First-principles data

| Formula | Space group | Method | Elastic tensor component C13 [GPa] | Elastic tensor component C33 [GPa] | Elastic tensor component C44 [GPa] | Poisson's ratio from the Hill-averaged bulk and shear moduli | vL (polycrystal) [km/s] | Aggregate shear-wave velocity VS [km/s] |
|---|---|---|---|---|---|---|---|---|
| Sr4SSe3 | P4/mmm | PBEsol | 15.56 | 110.4 | 22.43 | 0.234 | 4.443 | 2.617 |